compound & system & functional & remark & segregation energy from the film's middle (negative if favorable) [eV per Y] \\
\hline
slab model of the monoclinic ZrO2 (-111) surface (P21/c, free-standing, 6 cation layers) & Y-doped on Zr sites in a 2×1 cell, 2 Y and 1 O vacancy per 89 Å² cell, bare, dopants in the outermost cation layer & r2SCAN on r2SCAN+rVV10 geometries & the same calculation in r2SCAN+rVV10 missed its lab check & -1.064 \\
P-3m1 hexagonal La2O3 (0001) film, free-standing, 6 cation layers & 1 Y on La sites per 53 Å² surface cell, in the first cation layer, 2×2 supercell, bare, hkl referred to 3.9 × 3.9 × 6.1 Å & PBEsol on r2SCAN+rVV10 geometries & the same calculation in r2SCAN+rVV10 missed its lab check & 0.291 \\
unsupported (111) nanosheet comprising 6 cationic layers of orthorhombic Pca21-Hf0.5Zr0.5O2 & polar axis c, Hf and Zr in alternate planes, with 1 × (OH⁻ added on the positive face and H⁺ added on the negative face), doped with 2 Y for Hf and 1 O vacancy per 45 Å² cell, dopants in the outermost cation layer at the polarization's positive face & r2SCAN+rVV10 & this method missed its lab check; includes a lasting rearrangement of the host; the doped film is only metastable with the dopants in the middle & -1.230 \\